DFT results

According to vdW-DF-C09, A-type lutetium oxide has an electron effective mass m* of 0.41 m0.
At the PET-OMAD-S+D3(BJ) (machine-learned potential) level, Mg4I7Br (P3m1) shows a Hill-averaged shear modulus GH of 13.27 GPa, a VRH-averaged elastic modulus E of 33.15 GPa, a maximum zone-centre vibrational frequency of the computational cell of 273.7 cm^-1, an energy of mixing ΔE_mix (reference states: MgBr2 and MgI2, both in space group P-3m1) of 5.589 meV atom⁻¹ and a ν_VRH of 0.248.
At the DFT-r2SCAN level, a thin (001)-oriented layer of nickel monosilicide (~8 Å thick) shows a work function of 4.6 eV.
At the DFT-PBE level, a neutral vacancy on the Ca sublattice (V_Ca) in anhydrite III (calcium sulfate) (P6222) (pure-element reservoirs, 36-atom supercell) (remark: doubtful: it includes the strain energy of another functional's geometry) shows an energy of formation of 11.2 eV.
At the DFT-PBEsol level, Fe2AlB2 MAB phase shows a ΔHf of -0.4 eV/atom.
According to PET-OMat-S (machine-learned potential), PbSi2CGe2 (Cm) has an elastic-constant Debye temperature TD of 288.7 K.
According to revPBE, the (110) face of titanium orthosilicate (I41md) (8.8 Å thin film) has a CBM depth below vacuum of 5.2 eV.
According to DFT-r2SCAN, a neutral vacancy on the Ti sublattice (V_Ti) in titanium trialuminide (Cmmm) (cell size N_atoms = 36) has an average DOS within approximately ±0.4 eV of the Fermi level of 0.476 states/eV per atom.